Computed values

Formula & Space group & Functional & Remark & Result \\
\hline
TaMoAu & Cmmm & DFT-r2SCAN & doubtful: the cell and its end members may not have kept one structure & mixing enthalpy with respect to Fmmm Ta$_2$Au and Fmmm Mo$_2$Au -93.28 meV per atom \\
AgCuMnSiTe$_4$ & I-4 & DFT-PBEsol & - & net spin moment 0.61 μB per atom \\
LiCrSe$_2$ & R3m & DFT-HSE06 & - & heat of formation -1.09 eV/atom \\
Ba$_6$ZrSe$_5$O$_3$ & Fmm2 & DFT-PBEsol & - & volume per atom 29.3 Å^3/atom \\
MgZn$_2$CdSTe$_3$ & Pm & DD-RSH-CAM & - & calculated band-gap energy 2.10 eV \\
lithium thiophosphate & P-43m & DFT-PBEsol & - & heat of formation -0.91 eV/atom \\
Sn2CSi & R3m & PET-OMAD-S (machine-learned potential) & without LO-TO splitting & maximum zone-center phonon frequency (no LO-TO splitting) 755 cm-1 \\
RbGaH4 & F-43m & HISS & - & calculated smallest direct gap 6.565 eV \\
Cs$_2$MoOBr$_5$ & I4mm & DFT-HSE06 & without LO-TO splitting & maximum zone-center phonon frequency (no LO-TO splitting) 1022 cm-1 \\
CsRbPtH$_2$ & R3m & DFT-HSE06 & - & calculated smallest direct gap 3.298 eV \\
PtTeBr2 & P21/m & r2SCAN+rVV10+SOC & - & volume per atom 28.6 Å^3/atom \\
NiBiIn$_4$ & P4/mmm & DFT (LDA) & - & lowest optical-branch frequency at the BZ center (negative for an imaginary mode) 45.49 cm-1 \\